Computed values

We ran r2SCAN+D3(BJ) on Cd₄HgSe₂Te₃ (space group No. 160) and found that its mean electron mass is 0.05 electron masses.